Q: What does HLE17 give for calcium zirconium oxide (R3̄c) (at the lattice parameters of SrZrO₃)?
A: The calculated minimum direct band gap is 4.074 eV.